First-principles data

Compound & Space group & System & Method & Remark & Result \\
\hline
Bi4Ti3O12 & Pc & Bi vacancy, site 2a at 0.45 0.25 0.74, in the growth that favours it most & r2SCAN with HSE06 band edges & - & ΔE$_f$(q = +3) with the Fermi energy at the VBM 2.39 eV; ΔE$_f$(q = -3) with the Fermi energy at the VBM 6.43 eV \\
chalcopyrite ZnSiAs$_2$ & I$\bar{4}$2d & aluminum substituting for silicon (Al$_\text{Si}$), in the growth that favours it most & r2SCAN with HSE06 band edges & - & ΔE$_f$(q = 0) with the Fermi energy at the VBM 0.61 eV; ΔE$_f$(q = -1) with the Fermi energy at the VBM 0.64 eV \\
MgHg2S3 & Cmc21 & interstitial Hg, in the growth that favours it most & r2SCAN+rVV10 with HSE06 band edges & further charges may be stable & ΔE$_f$(q = +2) with the Fermi energy at the VBM -1.38 eV; ΔE$_f$(q = 0) with the Fermi energy at the VBM 2.01 eV \\
ordered Cd$_{0.5}$Zn$_{0.5}$Te & Cm & cadmium-on-zinc antisite (Cd$_\text{Zn}$), site 2a at 0.75 0 0.42, in the growth that favours it most & r2SCAN+rVV10 with HSE06 band edges & - & ΔE$_f$(q = +2) with the Fermi energy at the VBM 0.78 eV; ΔE$_f$(q = +1) with the Fermi energy at the VBM 0.27 eV; ΔE$_f$(q = 0) with the Fermi energy at the VBM -0.04 eV; ΔE$_f$(q = -1) with the Fermi energy at the VBM 2.72 eV \\
Ba3Zr2O7 & I4/mmm & N on O's site, site 8g at 0 0.5 0.1, in the growth that favours it most & r2SCAN with HSE06 band edges & - & ΔE$_f$(q = +3) with the Fermi energy at the VBM -2.56 eV; ΔE$_f$(q = +2) with the Fermi energy at the VBM -1.34 eV; ΔE$_f$(q = 0) with the Fermi energy at the VBM 1.86 eV; ΔE$_f$(q = -1) with the Fermi energy at the VBM 3.81 eV \\
La$_4$Si$_2$O$_7$Se$_3$ & I4$_1$/amd & magnesium substituting for lanthanum (Mg$_\text{La}$), site 16h at 0 0.01 0.33, in the growth that favours it most & r2SCAN with HSE06 band edges & - & ΔE$_f$(q = +1) with the Fermi energy at the VBM 1.45 eV; ΔE$_f$(q = 0) with the Fermi energy at the VBM 1.76 eV; ΔE$_f$(q = -1) with the Fermi energy at the VBM 2.53 eV \\
Ca$_3$InP$_3$ (calcium indium phosphide) & Pnma & tin substituting for indium (Sn$_\text{In}$), in the growth that favours it most & r2SCAN with HSE06 band edges & - & ΔE$_f$(q = +1) with the Fermi energy at the VBM -0.39 eV; ΔE$_f$(q = -1) with the Fermi energy at the VBM 2.28 eV \\
Mg$_3$TeO$_6$ & R3 & magnesium interstitial (Mg$_\text{i}$), in the growth that favours it most & r2SCAN with HSE06 band edges & further charges may be stable & ΔE$_f$(q = +2) with the Fermi energy at the VBM -3.47 eV; ΔE$_f$(q = +1) with the Fermi energy at the VBM 0.54 eV; ΔE$_f$(q = 0) with the Fermi energy at the VBM 4.30 eV \\